Computed values

Task: estimate the harmonic transition-state theory on r2SCAN+rVV10//rev-vdW-DF2 result for the reaction Ir(EtCp)(cod)* → Ir(cod)* + (EtCp)* on Ir(211) precovered with 5.5 H per nm² (1.82 nm² cell, cod: 1,5-cyclooctadiene) (remark: the same calculation in rev-vdW-DF2 missed its lab check on clean surfaces' barriers; the barrier may be far too high, as the path may not begin at the reactant's lowest pose; any barrier to entering the layer is left out; DFT didn't follow the whole path; may be too fast, as any rise to the separated fragments isn't counted).
Answer: log10 γ (reaction probability per gas-phase collision with the surface, no blocking by the layer, 300 °C) 0.0

Task: estimate the DD-PBE0 on HSE06 geometries result for B on Ga's site next to Mn on Ga's site in wurtzite GaN (P63mc) (charge -1, spin 5/2, about C1 symmetry, nucleus: Mn with 4 N at 2.07 to 2.12 Å, part of the defect and with the most spin).
Answer: spin-up minus spin-down electron count in the atom's Voronoi cell 4.535 electrons

Task: estimate the unimolecular rate theory on r2SCAN-D4//PBE0-D3(BJ) result for gaseous Al(CH3)Br2 (10 Pa in 100 Pa N₂) (remark: the same calculation in ωB97M-V missed its lab check on main-group rates).
Answer: log10 of the upper limit to the total single-step unimolecular decomposition rate in s⁻¹ at 100 °C -26.5

Task: estimate the r2SCAN+rVV10 result for the reaction O-WCl4* + ZnEt2 → O-WEtCl3* + ZnEtCl (ligand swap with a co-reactant; following O-H* + WCl5 → O-WCl4* + HCl; the grafted W is bonded to one O and one OH of the surface) on α-cristobalite SiO2(101) with 4.9 single silanols per nm² (1.63 nm² cell) (remark: not checked against measurements).
Answer: activation energy with respect to the adsorbed reactant 0.23 eV, transition state energy with respect to the isolated reactants -0.57 eV, reverse barrier from the adsorbed products 0.97 eV and overall activation energy, largest rise from any state to a later one, with desorption included 0.90 eV

Task: estimate the r2SCAN ΔSCF on r2SCAN+rVV10 geometries result for a surface Si atom (bonded to 3 N, and to Cl of the adsorbate; 0.5 Å above the adsorbate-free surface's top heavy atom; one of 2 alike) beside reacted AlCl3 (split into AlCl (on N) and 2 × Cl (on Si)) on bare β-Si3N4(10-10) (coverage 0.76 per nm²) (remark: its lab check passed, but had no case like this; other products may be lower).
Answer: Si 2p3/2 BE (vs. E_vac of the adsorbate-free surface, one-point calibration to experiment) 108.21 eV, Si 2p3/2 binding energy shift relative to the substrate peak 0.82 eV, Si 2p3/2 initial-state shift vs. the substrate line 0.71 eV and final-state component of the Si 2p3/2 CLS (referenced to the substrate line) 0.11 eV

Q: What does r2SCAN give for CdTe (F-43m) (in biaxial tension in (111), equal strains in the plane, free along its normal) (remark: not checked against measurements; approximate; only a few wavevectors were tested)?
A: The Cauchy stress at the first lattice instability (soft-phonon type) is 6.28 GPa and the in-plane equibiaxial strain ΔL/L_0 at which the lattice first becomes unstable is 14.3 %.

Task: estimate the PBEsol on HSE06 geometries result for F on O's site next to Ge on Al's site in α-Al2O3 (R-3c) (charge -1, spin 1/2, about C1 symmetry, nucleus: O with 3 Al at 1.79 to 1.88 Å, 2.65 Å from the atom with the most spin) (remark: this charge is never the stable one).
Answer: ¹⁷O hyperfine coupling (A_xx + A_yy + A_zz)/3 -34.2 MHz, electron–nuclear dipolar coupling constant T for ¹⁷O (A∥ = A_iso + 2T) -4.79 MHz, e²qQ/h for ¹⁷O 2.77 MHz and spin-up minus spin-down electron count in the atom's Voronoi cell 0.044 electrons

Q: What does TASK give for N-on-O substitutional defect near the amorphous Al₂O₃/amorphous InGaZn₄O₇ heterointerface (mixed Al/Ga/Zn coordination (1/2/1), 1.0 Å inside a-InGaZn₄O₇ from interface 1) (remark: one site in one model; the glass itself may hold the carrier; includes a wider rearrangement of the stack; the same calculation in HSE06 missed its lab check)?
A: The E_t − E_v (+2/-1), a-InGaZn₄O₇ is 0.30 eV.

Q: What does RPBE give for diffusion of the pair of substitutional Si and a vacancy on Ta sites along the (10-12) twin boundary in WC-type TaN (remark: not checked against measurements)?
A: The energy barrier to migration along [12̄10] is 3.20 eV and the energy barrier to migration along [101̄1̄] is 3.94 eV.

Task: estimate the optB88-vdW//rev-vdW-DF2 result for the reaction Al(CH3)2Cl* + CuI* → Al(CH3)2ClI* + Cu* on Al/Cu-terminated θ-CuAl2(101) (remark: the same calculation in rev-vdW-DF2 missed its lab check; only an estimate, as no saddle converged; further bonds break past the saddle).
Answer: E_a relative to separately adsorbed reactants 0.43 eV

Q: What does r2SCAN-D4//ωB97X-D3(BJ) give for the gas-phase abstraction pathway from Nb(CH₃)₃Cl₂ + SiCl₃ to Nb(CH₃)₃Cl + SiCl₄ (remark: the same calculation in ωB97M-V missed its lab check on transition metals' reaction enthalpies)?
A: The Δ_rH(298 K) is -52.2 kJ/mol.

Q: What does RPBE on r2SCAN geometries give for Mn impurity in Al₂Pt (Fm3̄m, No. 225) (chemical potentials bounded by the elemental phases or spontaneous vacancy formation, competing compounds not considered) (remark: the same calculation in r2SCAN missed its lab check)?
A: The activation energy for Al-vacancy-mediated diffusion at equilibrium under Pt-rich conditions, referenced to the most stable site is 1.69 eV and the equilibrium E_a for Al-vacancy-assisted diffusion from the ground-state site, Al-rich is 3.66 eV.

Q: What does ωB97M-V/SMD//B3LYP-D4 with no outer waters give for aqueous [Ge(C2O4)(H2O)] (distorted trigonal pyramidal, singlet, ligand bound by 2 carboxyl O; ligand, in any protonation state: oxalate)?
A: The WBI of the Ge–O bond to the ligand's carboxyl group is 0.57 and the Wiberg bond index for Ge–O(aqua) is 0.44.

Task: estimate the r2SCAN+rVV10//rev-vdW-DF2 result for Ni(EtCp)2 adsorbed on Ni/Si-terminated NiSi(111) precovered with 3.9 I per nm² (1.54 nm² cell) (remark: the same calculation in rev-vdW-DF2 missed its lab check on clean surfaces).
Answer: E_ad (negative = bound) -1.62 eV and E_ads − E_ads(clean surface), positive if weaker 0.41 eV

Task: estimate the optB88-vdW on rev-vdW-DF2 geometries result for an ordered monolayer of the phosphonic acid C2H7O3P (R-PO(OH)2 → RPO3H* + ½ H2, R = ethyl) on bare Ni(111) (3.85 molecules per nm², 1 per cell) (remark: not checked against measurements; uncertain by about 0.2 μB).
Answer: coating-induced spin moment change of the ferromagnetic slab 0.2 μB per molecule

Q: What does RPBE//r2SCAN+rVV10 give for the etch step (*Si)(*SiH)SiCl2 + Cl(g) → (*SiH)SiCl3 + *Si• (Cl• breaking the Si-Si back bond; once the site has reacted with 1 HCl) on Si(110) with every top Si atom bearing a single H (1.25 nm² surface cell) (remark: not checked against measurements; other bonds change too; without the halogen atom's spin-orbit coupling)?
A: The E(product) − E(separated reactants) is -3.14 eV.